PBE run on ordered CuIn0.5Ga0.5O2 [Pnnm] finished: shear modulus (Hill average) = 44.91 GPa, Young's modulus (Hill average) = 121.0 GPa, Poisson's ratio (Hill average) = 0.347
EAM (force field) run on NiCu2Al4 [R3m] finished: shear modulus (Hill average) = 28.18 GPa, Young's modulus (Hill average) = 75.40 GPa, elastic constant C11 = 127.5 GPa, elastic constant C12 = 65.49 GPa, elastic constant C13 = 54.95 GPa, elastic constant C33 = 100.6 GPa
PET-OMAD-S (machine-learned potential) run on ordered Sn0.5625Si0.4375 [Cmm2] finished: shear modulus (Hill average) = 22.94 GPa, Young's modulus (Hill average) = 60.45 GPa, Poisson's ratio (Hill average) = 0.318, Vickers hardness (empirical estimate) = 3.464 GPa
PET-OMat-S (machine-learned potential) run on BaMg2PbSb [Pmm2] finished: shear modulus (Hill average) = 15.55 GPa, Young's modulus (Hill average) = 40.34 GPa, highest zone-centre vibration of the computed cell = 239.8 cm⁻¹, Poisson's ratio (Hill average) = 0.297, longitudinal speed of sound in a polycrystal = 3.123 km/s, transverse speed of sound in a polycrystal = 1.677 km/s
PET-MAD-S 1.6 (machine-learned potential) run on ordered Ta0.5Nb0.5P [Imm2] finished: shear modulus (Hill average) = 97.84 GPa, Young's modulus (Hill average) = 246.4 GPa
rigid-ion Morse (force field) run on ordered Mg0.25Zn0.75SiO3 [C2] finished: shear modulus (Hill average) = 51.85 GPa, Young's modulus (Hill average) = 129.7 GPa, highest zone-centre vibration of the computed cell = 1009 cm⁻¹, Poisson's ratio (Hill average) = 0.250, longitudinal speed of sound in a polycrystal = 6.294 km/s, transverse speed of sound in a polycrystal = 3.633 km/s
PET-OMat-S (machine-learned potential) run on In4AlP2As3 [R3m] finished: shear modulus (Hill average) = 29.20 GPa, Young's modulus (Hill average) = 74.29 GPa, elastic constant C11 = 97.77 GPa, elastic constant C12 = 34.80 GPa, elastic constant C13 = 28.69 GPa, elastic constant C33 = 109.1 GPa
PET-OMat-S (machine-learned potential) run on ScIn2Al2GaN6 [Cm] finished: shear modulus (Hill average) = 69.49 GPa, Young's modulus (Hill average) = 180.5 GPa, highest zone-centre vibration of the computed cell = 709.1 cm⁻¹, energy of mixing from ScIn2Ga3N6 and ScIn2Al3N6 in the Cm structure = -5.295 meV/atom, Poisson's ratio (Hill average) = 0.298, longitudinal speed of sound in a polycrystal = 6.909 km/s
PET-OMat-S (machine-learned potential) run on Mn3MgC [Pm-3m] finished: shear modulus (Hill average) = 67.88 GPa, Young's modulus (Hill average) = 171.5 GPa, elastic constant C11 = 231.0 GPa, elastic constant C12 = 65.40 GPa, elastic constant C44 = 59.42 GPa, Poisson's ratio (Hill average) = 0.263
PBE run on CaMgRh4O8 [F-43m] finished: shear modulus (Hill average) = 40.34 GPa, Young's modulus (Hill average) = 111.7 GPa, highest zone-centre vibration of the computed cell = 634.1 cm⁻¹, energy of mixing from MgRh2O4 and CaRh2O4 in the Fd-3m structure = 14.94 meV/atom, hole mass (harmonic mean over directions) = 3.578 m_e
MACE-MPA-0 (machine-learned potential) run on HfRu2IrO8 [P2/m] finished: shear modulus (Hill average) = 74.66 GPa, Young's modulus (Hill average) = 201.1 GPa, Poisson's ratio (Hill average) = 0.347
PBEsol run on YGaO3 [R32] finished: shear modulus (Hill average) = 64.29 GPa, Young's modulus (Hill average) = 171.7 GPa, elastic constant C11 = 290.7 GPa, elastic constant C12 = 149.1 GPa, elastic constant C13 = 122.7 GPa, elastic constant C33 = 216.2 GPa
SevenNet-0 (machine-learned potential) run on YNbO4 [P2/c] finished: shear modulus (Hill average) = 56.34 GPa, Young's modulus (Hill average) = 148.2 GPa, Poisson's ratio (Hill average) = 0.316
PET-MAD-S 1.6 (machine-learned potential) run on LuN [Fm-3m] finished: shear modulus (Hill average) = 151.3 GPa, Young's modulus (Hill average) = 348.4 GPa, elastic constant C11 = 378.2 GPa, elastic constant C12 = 60.63 GPa, elastic constant C44 = 146.5 GPa, Poisson's ratio (Hill average) = 0.151
PET-MAD-S 1.6 (machine-learned potential) run on Rb2CdI3Cl [Immm] finished: shear modulus (Hill average) = 6.39 GPa, Young's modulus (Hill average) = 16.90 GPa, highest zone-centre vibration of the computed cell = 200.7 cm⁻¹, Poisson's ratio (Hill average) = 0.323, longitudinal speed of sound in a polycrystal = 2.456 km/s, transverse speed of sound in a polycrystal = 1.256 km/s
PET-OMat-S+D3(BJ) (machine-learned potential) run on ordered CsGaTe0.5S1.5 [P1] finished: shear modulus (Hill average) = 7.73 GPa, Young's modulus (Hill average) = 19.95 GPa, highest zone-centre vibration of the computed cell = 365.1 cm⁻¹, energy of mixing from CsGaS2 and CsGaTe2 in the C2/c structure = 5.360 meV/atom, Poisson's ratio (Hill average) = 0.290, longitudinal speed of sound in a polycrystal = 2.578 km/s